DFT results

Q: What does HSE06 give for the (110) facet of columbite MgNb2O6 (O-terminated, with O and MgNb beneath, from the bulk band edges)?
A: The electron affinity is 3.01 eV.

Task: estimate the r2SCAN with HSE06 band edges result for the Sb_i defect in La3Cu3Sb4 (I-43d, No. 220).
Answer: (+1/0) defect level above the top of the valence band 0.53 eV and (+1/0) defect level below the bottom of the conduction band 0.01 eV

Q: What does r2SCAN give for a self-trapped electron in MgPdPt2O6 (Cmmm) (remark: no self-trapped carrier was found)?
A: The energy gain upon self-trapping is 0.00 eV.

Task: estimate the r2SCAN result for the (010) surface of TaCo2B (P21/c) (ending in 2 Co over TaB).
Answer: vacuum work function 4.33 eV

Task: estimate the r2SCAN result for the (101) facet of α-TeO2 (Te-terminated, with O beneath).
Answer: energy of occupied surface states above the valence band maximum 0.17 eV, bulk CBM minus lowest unoccupied surface-state energy 0.18 eV and average surface stress (fxx + fyy)/2 (positive in tension) 0.6 N/m

Q: What does r2SCAN give for a self-trapped electron in Cs2Pd(N3)4 (P21/c)?
A: The energy gain upon self-trapping is 0.74 eV, the level position below the CBM is 1.55 eV and the lattice deformation energy is 0.81 eV.

Task: estimate the r2SCAN with HSE06 band edges result for the Pm_Zn defect in ZnS (P3m1, No. 156) (Wyckoff position 1b at (1/3, 2/3, 0.38), growth conditions that minimize the defect formation energy) (remark: further charges may be stable).
Answer: defect formation energy at the valence band maximum (q = +1) -0.40 eV, defect formation energy at the valence band maximum (q = 0) 2.87 eV and defect formation energy at the valence band maximum (q = -1) 6.43 eV

Q: What does r2SCAN+rVV10 give for a configurationally random alloy of CdS0.75Te0.25 (P6_3mc, No. 186)?
A: The ΔE_mix is 22.4 meV atom⁻¹, the regular-solution interaction parameter is 0.238 eV per shared site, the calculated density is 5.15 g/cm³ and the relative volume of mixing ΔV_mix/V_Vegard is -0.4 %.

Q: What does r2SCAN+rVV10 give for the (101) facet of KEuCu2Te4 (P4mm, No. 99) (Te-terminated, with Cu beneath and, on the other side, Te-terminated, with Te and Cu beneath)?
A: The avg. surface energy γs is 0.45 J/m² and the isotropic part of the mean tensile surface stress is 0.8 N/m.

Task: estimate the HSE06 result for the Y_Hf–Si_Hf complex in monoclinic HfO2 (remark: some electrons of Si_Hf–Y_Hf(-2) may be the host's own).
Answer: net spin magnetic moment ms at defect charge -2 1 μB

Task: estimate the HSE06 result for the (010) facet of K3Os(SO2)(CN)4·H2O (P-1, No. 2) (ONH-terminated, with H beneath, from the bulk band edges).
Answer: IP 6.22 eV

Task: estimate the r2SCAN+rVV10 with HSE06 band edges result for the Se_i defect in CdZn3Se4 (P-4m2, No. 115).
Answer: luminescence band width at room temperature for capture of an electron by the defect with charge +1 0.27 eV

Task: estimate the r2SCAN result for the (110) facet of Cu2C3S3 (P-1, No. 2) (terminated by half a plane of Cu, with S beneath).
Answer: outward relaxation of surface Cu atoms relative to the slab center -1.29 Å

Task: estimate the HSE06 result for the (001) facet of CoNbO4 (C2/m, No. 12) (terminated by 2 O, with Co beneath, from the bulk band edges).
Answer: IP 8.06 eV

Q: What does HSE06 give for the (10-1) facet of CaY2Te2Se2 (P2/m, No. 10) (terminated by half a plane of YSe2, with Te beneath, from the bulk band edges)?
A: The IP is 6.11 eV.

Q: What does r2SCAN with HSE06 band edges give for the V_Er defect in Er3CuSnS7 (P6_3, No. 173) (remark: further charges may be stable)?
A: The luminescence band width at room temperature for capture of an electron by the defect with charge -2 is 0.36 eV.